Calculated properties

compound; case; functional; remark; result
aminated monoclinic HfO2(001), with 3.8 bridging NH2 and 3.8 bridging OH per nm²; "reaction N-H* + HfCl4 → N-HfCl3* + HCl at a full inhibitor layer of butanethiol (bound by BuSH + NH2* → C4H9S* + NH3; 3.8 per nm²), less one molecule per cell,, 1.06 nm² cell"; rev-vdW-DF2//r2SCAN+rVV10; "not checked against measurements; the slab has a lower form"; ΔE, separated reactants → separated products 0.06 eV
pristine TiN(100); reaction RuCpEt(CO)2 → Ru(C5H5)Et(CO)* + CO* (RuCpEt(CO)2 = dicarbonyl(cyclopentadienyl)(ethyl)ruthenium), 1.16 nm² supercell; rev-vdW-DF2//r2SCAN+rVV10; not checked against measurements; annealed-surface reaction energy, separated reactants to adsorbed products -0.76 eV